First-principles data

Compound	Space group	Functional	Result
C6H8O6U	No. 2	r²SCAN+rVV10	average Bader volume of U 14.8 Å3; average Bader volume of H 6.6 Å3; average Bader volume of C 7.3 Å3; average Bader volume of O 16.5 Å3
NiSr2Ba	No. 52	r²SCAN	electron occupation of the 5p subshell per barium atom 6.0; normalized first moment of the occupied Ba 5p projected density of states about E_F -14.26 eV; electron occupation of the 3d subshell per nickel atom 9.2; normalized first moment of the occupied Ni 3d projected density of states about E_F -1.42 eV
ScPdPt6	P4/mmm	r²SCAN	calculated electronic band gap 0.0 eV
CaIr2Ga5	Immm	r²SCAN	DOS at the Fermi level (SOC included) 0.36 per eV per atom
ScAgCaTe3	No. 63	r²SCAN+SOC	valence-band spin splitting Δ_v 0.00 meV; coefficient α of the SOC-induced valence-band spin splitting 0.00 eV Å; SOC-induced conduction-band spin splitting 0.00 meV; k-linear conduction-band spin-splitting coefficient 0.00 eV Å
C10H22I2N10NiS2	No. 2	r²SCAN+rVV10	electron occupation of the 3d subshell per nickel atom 8.3; DOS-weighted average of E − E_VBM over occupied Ni 3d states -1.59 eV; electron occupation of the 2p subshell per carbon atom 2.8; DOS-weighted average of E − E_VBM over occupied C 2p states -5.51 eV; electron occupation of the 2p subshell per nitrogen atom 3.6; DOS-weighted average of E − E_VBM over occupied N 2p states -5.81 eV
FrAtCl2	No. 166	r²SCAN+rVV10 shifted to the HSE06 gap	long-wavelength refractive index 1.95; optical permittivity ε_opt 3.79; n at 589 nm 2.01; zero-frequency electronic birefringence Δn(0) 0.524; optical anisotropy Δn (589 nm) 0.613; V-number 19
Ni3SiB	No. 12	r²SCAN	reflectance at a wavelength of 450 nm 47 %; reflectance at a wavelength of 550 nm 52 %; reflectance at a wavelength of 633 nm 55 %; reflectance at a wavelength of 650 nm 56 %